When a Zn atom (bonded to 4 O; 3.97 Å from the defect) at an O vacancy holding one H (charge +1; as H on metal; the missing O was bonded to 1 In and 2 Zn; nearest metals Zn at 1.5 Å, Zn at 1.6 Å, In at 2.5 Å, Ga at 2.9 Å and Zn at 3.4 Å) in low-density amorphous structure of InGaZnO$_4$ at 5.53 grams per cubic centimetre is calculated with LAK on r²SCAN geometries (remark: such values missed their lab check; a learned potential made the glass), the ⁶⁷Zn NQCC (C_Q) is 19.7 MHz.